Calculated properties

CN3Zr4 [Pm-3m] was studied in SCAN, where its N(E) within ~0.2 eV of EF equals 0.278 states/eV per atom. Br6Na2PTl [R-3] was studied in rSCAN, where its theoretical band gap equals 2.18 eV. Within DFT-LDA, BaGaNiPd [R3m] is found to have a mean atomic volume of 21.1 A^3/atom. Within DFT (PBEsol), LiGaSe2 [I-42d] is found to have a K0 of 39 GPa. SrCdZn [P4/nmm] was studied in DFT (PBEsol), where its mean atomic volume equals 26.3 A^3/atom. AgCa10Cu [I4/mmm] was studied in DFT (r2SCAN), where its mean atomic volume equals 36.1 A^3/atom. OSc2Ti6 [P-3m1] was studied in MACE-MPA-0 (machine-learned potential) (remark: without LO-TO splitting), where its top zone-centre optical mode equals 458 cm⁻¹. Within r²SCAN-L, NaO4Rb2Tc [I-4] is found to have a mean atomic volume of 18.1 A^3/atom. Se3Sn3Te5Zr [P1] was studied in rev-vdW-DF2, where its N(E) within ~0.4 eV of EF equals 0.535 states/eV per atom. Within DFT (PBEsol), B2CIr2Y [I4/mmm] is found to have an enthalpy of formation of -0.58 eV/atom. Co4Nb3V [I4/mmm] was studied in RPA@r²SCAN, where its enthalpy of formation equals 0.00 eV/atom. Within DFT (r2SCAN), B3 beryllium selenide (+1% (001) biaxial strain) is found to have a static dielectric constant κ of 7.5. Fe4Nb [I4/mmm] was studied in HISS (remark: doubtful: it relaxed to a cell whose proportions differ from the given one's by over 8%), where its magnetization M equals 2.02 μB/atom. Within r²SCAN+rVV10, Cd2PbSeSnTe3 [Pm] is found to have an enthalpy of formation of -0.42 eV/atom. Within hybrid DFT (HSE06), Au2CdI4 [I-42m] is found to have a theoretical Eg (direct) of 1.904 eV. YNbO4 [P2/c] (+2.4% uniaxial strain along [100], other dimensions held) was studied in CHGNet 0.3.0 (machine-learned potential) (remark: without LO-TO splitting), where its top zone-centre optical mode equals 728 cm⁻¹. In the lab, unstrained YNbO4 (M fergusonite (monoclinic), C2/c) shows a highest zone-centre phonon of 832 cm⁻¹ (Raman-active modes only, Raman spectroscopy). Within MACE-MPA-0 (machine-learned potential), lithium indium selenide [R-3m] is found to have a mean atomic volume of 21.9 A^3/atom. Within DFT-LDA, BaSrF2 [R-3m] is found to have an elastic modulus C44 of 17.31 GPa, a Hill-averaged Poisson ratio of 0.342, a polycrystalline P-wave velocity of 4.203 km s⁻¹, a polycrystalline transverse sound velocity of 2.059 km s⁻¹ and a Debye temperature (elastic) of 232.8 K. BaSb2Sr2 [P-3m1] was studied in DFT (PBEsol) (remark: doubtful: it relaxed to a cell whose proportions differ from the given one's by over 8%), where its static dielectric constant κ equals 18.4. Within DFT (PBEsol), PdRh2 [P-3m1] is found to have a mean atomic volume of 13.8 A^3/atom. Within AM05, BaSnZnSb2 [Cmc21] (at 3 GPa) is found to have a N(E) within ~0.2 eV of EF of 0.140 states/eV per atom. Ba3O9SrTa2 [P-3m1] (+1.2% (10-10) biaxial strain) was studied in DFT (r2SCAN) (remark: without LO-TO splitting), where its top zone-centre optical mode equals 829 cm⁻¹. C3GeSi10 [R3m] was studied in hybrid DFT (HSE06), where its N(E) within ~0.4 eV of EF equals 0.082 states/eV per atom. ScCo2Hf [Fm-3m] was studied in PBEsol+DMFT, where its long-time d-shell moment in the paramagnet (maximum over sites) equals 0.347 μB, its largest equal-time local magnetic moment of any d shell equals 1.435 μB and its ratio of the quasiparticle effective mass to the band mass equals 1.589. Within GW (G0W0@r²SCAN), ordered Rb0.5Cs0.5Br [R-3m] is found to have a theoretical band gap of 7.02 eV. GaHfNi4 [Cmmm] was studied in DFT (PBEsol), where its mean atomic volume equals 12.7 A^3/atom. Within DFT (PBEsol), ordered Ba0.5Sr0.5 [P-3m1] (remark: doubtful) is found to have a ρab (phonon-limited, 300 K) of 100.1 μΩ cm, a c-axis resistivity due to electron-phonon scattering at 300 K of 147.3 μΩ cm, an EPC constant λ of 0.639 and an electron mean free path (EMFP) at 300 K of 3.779 nm. Within hybrid DFT (HSE06), ClI5SnZr [P1] is found to have an enthalpy of formation of -1.04 eV/atom. C3GeSi4 [P-43m] (P = 4 GPa) was studied in hybrid DFT (HSE06), where its theoretical band gap equals 0.00 eV. Within DFT (r2SCAN), ordered Ge0.5Si0.5C [R3m] (remark: without LO-TO splitting) is found to have a top zone-centre optical mode of 902 cm⁻¹. Ga6InP7 [R3m] (P = 4 GPa) was studied in hybrid DFT (HSE06), where its theoretical Eg (direct) equals 2.116 eV. Within DFT (PBEsol), BaGa2NiRh [I-4m2] is found to have an enthalpy of formation of -0.47 eV/atom.